Simulation summary

r2SCAN meta-GGA run on amorphous In-Ga-Zn-O (In:Ga:Zn = 3:1:2), O atom (bonded to 2 In and 2 Zn; 3.23 Å from the defect) at interstitial H (charge +1; as a hydroxyl; nearest metals In at 2.4 Å, In at 2.4 Å, Ga at 2.4 Å, Zn at 2.6 Å and Zn at 3.2 Å) (remark: not checked against measurements; a learned potential made the glass; without the cell's charged background, about 0.2 eV higher per unit of positive charge; with the core hole its sign may differ) finished: initial-state O 1s core-level binding energy shift relative to the O average in the defect-free film = 0.03 eV, O 1s BE shift (initial state only, same atom, defective minus pristine) = 0.34 eV
ωB97M-V/C-PCM//B3LYP-D4 run on the aqueous oxidation of the Si-Sb bond of SiH2(OH)-SbH2 (a cluster model of antimony-doped silicon) by peracetic acid, 3 further explicit waters, etchant at 1 mol/L, an alternative to the lowest path found, multistep oxidation (remark: this method missed its lab check) finished: overall free-energy barrier ΔG‡ (25 °C, largest climb from the reactants or any earlier minimum) = 116.5 kJ/mol
B3LYP-D4/C-PCM run on the aqueous cleavage of the Si-Si bond of SiH(SiH3)2-SiH3 (a cluster model of silicon) by OH⁻, 1 further explicit water, etchant at 1 mol/L, associative path (remark: this method missed its lab check; with so few waters the barrier may be far off) finished: free energy difference at 25 °C between the two points that fix the ωB97M-V barrier (upper minus lower) = 45.1 kJ/mol
LAK on r2SCAN geometries run on amorphous In-Ga-Zn-O (In:Ga:Zn = 2:1:2), O atom (bonded to 1 In, 1 Ga and 1 Zn; 3.31 Å from the defect) at interstitial H (charge +1; as a hydroxyl; nearest metals Ga at 2.5 Å, Ga at 2.5 Å, Zn at 2.6 Å, In at 2.7 Å and In at 2.7 Å) (remark: such values missed their lab check; a learned potential made the glass; includes a lasting rearrangement of the glass) finished: ¹⁷O QCC (C_Q) = 4.62 MHz
r2SCAN meta-GGA run on chlorine substituting for oxygen in amorphous indium zinc oxide with In:Zn = 1:2 (remark: a learned potential made the glass; not checked against measurements; the sites that gave a value needn't be typical; some of the neutral vacancies are shallow in r2SCAN, and may ionise in a larger cell) finished: standard deviation over sites of the Fermi level, counted upwards from the conduction band minimum, at which the ion takes two electrons and parts into a neutral O vacancy and a distant ion (charge +1) = 0.21 eV
r2SCAN+rVV10 run on amorphous Si3N4 functionalized with NH2 (4.3/nm²) and NH (4.3/nm²), etch step (*N)2(*NH)SiF + HCl(g) → (*N)(*NH)SiClF + *NH (HCl breaking the Si-N back bond (to *N)), at the Si that starts bonded to F at 1.61, N at 1.70, N at 1.78 and N at 1.82 Å, whose 1.78 Å bond breaks, 1.16 nm² cell (remark: one patch of a glass that a learned potential made; one site of one small amorphous model; the surface is metastable, as it has a lower form) finished: pre-reaction highest occupied energy level of the slab with respect to vacuum = -4.75 eV, vacuum-aligned LUMO level of the starting slab = -0.89 eV
r2SCAN+rVV10//rev-vdW-DF2 run on CH2C* dissociation to CHC* + H* on the RuAl(110) surface exposing both Al and Ru (remark: not checked against measurements; the slab's lower magnetic state isn't used) finished: reaction energy for separately adsorbed reactants and products = -0.23 eV
r2SCAN + one-dimensional multiphonon theory with HSE06 coupling run on sinoite (N2OSi2), substitutional Cr on the Si site (Cr_{Si}), net spin 2 μB at charge 0 and 3 μB at charge -1 (remark: from an extrapolated curve; such values missed their lab check badly, and real capture can be far faster) finished: direct multiphonon-emission cross section for conduction-band electron capture at room temperature, q = 0 = 1.7e-19 cm²
optB88-vdW//rev-vdW-DF2 run on CHOH adsorbed on the Ir(111) surface with 1.9 preadsorbed EtCp ligands per nm², 1.61 nm² cell (remark: the same calculation in rev-vdW-DF2 missed its lab check on clean surfaces; the clean surface's cell may differ in width) finished: ΔΔE_ads vs. clean surface (positive = weaker binding) = 0.16 eV
r2SCAN meta-GGA run on InGaZnO4 (R3m) with Sc on 11.1% of the Ga sites (1.4×10²¹ cm⁻³), crystal with Ga and Zn in separate layers, periodic array of neutral dopants, at the undoped r2SCAN lattice, no spin-orbit coupling (remark: not checked against measurements) finished: VBM shift upon doping, with host-core alignment = 0.005 eV, spectral weight PKm(k) of the valence band edge state = 99 %, Sc share of the VB edge = 0.3 %, energy shift of the bottom of the conduction band on doping, with the cores of the host atoms lined up = 0.134 eV, spectral weight retained by the conduction band edge = 96 %, Sc contribution to the conduction band minimum = 0.9 %
r2SCAN meta-GGA run on monoclinic HfO2 [P21/c], Al on Hf's site next to a vacancy of O, on the O site with 3 Hf neighbours at a mean 2.08 Å, net spin 1 μB at charge 0 and 0 μB at charge -1, in a metastable form at charge -1 (remark: the host also self-traps holes; such energies were too low in their lab check) finished: photon energy of vertical emission on hole capture at charge -1, if radiative = 3.07 eV
DD-r2SCAN run on wurtzite GaN [P63mc], Li on Ga's site next to O on N's site, net spin 1 μB at charge 0 and 0 μB at charge -1 (remark: from an extrapolated curve; such values missed their lab check) finished: reorganisation energy λ for q = 0, starting at the q = -1 equilibrium geometry = 0.69 eV, Huang–Rhys factor in charge state 0, starting from the geometry of charge state -1 = 17